DFT results

crystal, case, functional, remark, quadrupole coupling C_Q of ¹⁷O [MHz]
amorphous In-Ga-Zn-O (In:Ga:Zn = 1:4:1), "O atom (bonded to 2 In and 2 Ga at 1.88 to 2.58 Å), defect-free, melt-quenched sample 7", LAK on r²SCAN geometries, such values missed their lab check; a learned potential made the glass, 4.34
amorphous Ga-Zn mixed oxide with a molar Ga-to-Zn ratio of 5:1, "O atom (bonded to 3 Ga; 3.83 Å from the defect) at an O vacancy with two H 2.7 and 4.2 Å away (charge +2; as one H on metal and a hydroxyl; the missing O was bonded to 3 Ga; the metals nearest to the vacant site are Ga at 2.0 Å, Ga at 2.1 Å, Ga at 2.4 Å, Ga at 2.8 Å and Ga at 3.4 Å)", HSE06 on r²SCAN geometries, such values missed their lab check; a learned potential made the glass, 5.90